Task: estimate the r2SCAN+rVV10 result for monolayer WS2 on NiSi2(110).
Answer: unrelaxed work of separation 0.355 J/m², spacing 3.329 Å, work function of the contact 4.939 eV and change of vacuum level on adding the sheet -0.124 eV

Task: estimate the r2SCAN+rVV10 result for cubic Si (110) on top of monoclinic Bi₂In₄S₉ (100).
Answer: work of separation 0.96 J/m², shortest distance across 2.19 Å and interface dipole 0.13 eV

Task: estimate the HSE06 result for F as an interstitial at the interface of SiO2 on Si(001), model with a dimer (1.69×10¹⁴ per cm²) (remark: energies inside the insulator are largely the cost of charging the slab; a lone dopant may differ; an idealized interface; this method failed its lab check).
Answer: energy relative to the main interface site (as an interstitial, in the interior of Si) 1.96 eV, energy relative to the main interface site (as an interstitial, in the interface) 0.00 eV and energy relative to the main interface site (in place of O, in the interface) -0.10 eV

Q: What does r2SCAN with HSE06 band edges give for the VNi₂Ga/InP (001) interface (remark: this method failed its lab check)?
A: The electron barrier is -0.14 eV and the hole barrier is 1.47 eV.

Q: What does r²SCAN give for the GdSi₂/SiGe (110) interface?
A: The interface energy is 0.65 J/m².

Q: What does r2SCAN+rVV10 with HSE06 band edges give for β′-TaRu (110)/monoclinic HgCdO₂ (100) (remark: this method failed a lab check: a barrier's change between two metals on one substrate)?
A: The electron barrier is 0.15 eV and the hole barrier is 1.70 eV.

Q: What does r2SCAN+rVV10 give for rock-salt MgO (100) on top of β-Mo₂N (001) (remark: carriers leaked into the film; this method missed its lab check)?
A: The electronic permittivity of the film along the normal is 3.16.

Q: What does r2SCAN with hybrid band edges give for an amorphous SiO₁.₇₁N₀.₁₉/Si stack (remark: a learned potential made the glass; this method failed its lab check)?
A: The electron barrier is 2.568 eV and the hole barrier is 4.861 eV.